Calculated properties

r2SCAN with semicore states gives a Zn atom (bonded to 4 O at 1.87 to 2.07 Å) in InGaZnO4 in a low-density amorphous state at 4.75 g/cm³ (defect-free quenched configuration #6) (remark: such values missed their lab check; a learned potential made the glass; the sign means little, as η is near 1) a ⁶⁷Zn quadrupole coupling constant (C_Q) of 24.3 MHz. transition-state theory on RPBE//r2SCAN+rVV10 gives the reaction O-SiMe3* + H2O → O-H* + SiMe3(OH) (inhibitor's displacement; following O-H* + SiMe3(NMe2) → O-SiMe3* + HNMe2; the grafted Si is bonded to one O of the surface) on α-cristobalite SiO2(101) with 4.9 single Si-OH groups per nm² (1.63 nm² surface cell) (remark: not checked against measurements) a log10 of the surface reaction rate constant in s⁻¹, starting from the adsorbed state, at 300 °C of -4.0 and a log10 of the surface reaction rate constant in s⁻¹, starting from the adsorbed state, at 400 °C of -1.6. r²SCAN predicts that Co at the (11-24)[1-100] symmetric tilt grain boundary in hcp Ru (1.55 solute atoms/nm²) (remark: this method missed its lab check) has a strongest-binding-site segregation energy, relative to the most stable site in bulk Ru (negative if bound) of -0.41 eV. harmonic transition-state theory on optB88-vdW//rev-vdW-DF2 gives the reaction MoO(N(CH3)2)* → Mo(N(CH3)2)* + O* on Mo(110) (remark: the same calculation in rev-vdW-DF2 missed its lab check on barriers; no saddle, as the path falls straight to the products) a log10 of the forward rate coefficient in s⁻¹ at 200 °C of 8.7, a log10 of the forward rate coefficient in s⁻¹ at 300 °C of 9.4, a log10 of the forward rate coefficient in s⁻¹ at 400 °C of 9.9 and a log10 kb (s⁻¹ per site, unit coverages) at 300 °C of 9.4. rev-vdW-DF2 gives the decomposition of SiH2N(CH3)2* into N(CH3)2* + SiH2* on the Si-terminated (021) facet of TiSi2 in the C49 structure (cell axes a < c < b) (remark: not checked against measurements) a ΔEr (each adsorbed species calculated separately) of -0.27 eV. LC-ωPBE-D3(BJ)/SMD//B3LYP-D4 gives the aqueous cleavage of the Si-O bond of Si(OH)F2-OH by acid hydrolysis with H3O⁺ (3 further explicit waters, etchant at 1 mol/L, associative path) (remark: this method missed its lab check; probably too high, as the hydronium must stay beside the bond) an overall free-energy barrier ΔG‡ (25 °C, largest climb from the reactants or any earlier minimum) of 65.2 kJ mol⁻¹ and a per-bond log10 TST rate (rate in s⁻¹) for 1 M etchant at T = 25 °C of 1.4. r2SCAN on r2SCAN+rVV10 geometries predicts that a C atom (in C2H6HfO2; bonded to 3 H and O; C-O 1.43 Å) of the adsorbed product of the step O-H* + O-Hf(OMe)3* → (O)2Hf(OMe)2* + MeOH (earlier: Hf(OMe)4 monomer binds at O-H and loses OMe as MeOH) on (-111)-oriented monoclinic HfO2 after surface hydroxylation (2.3 × 10¹⁴ terminal and 2.3 × 10¹⁴ bridging OH groups/cm²) (at a coverage of 0.76/nm²) (remark: the product may have lower forms) has a Bader charge on C in the ground state of 0.48 e, a Bader atomic charge q(C) in the core-hole final state, hole charge counted of -0.60 e and an adsorbate's uptake of Bader electrons in response to core ionisation (overstates the charge transfer) of 0.18.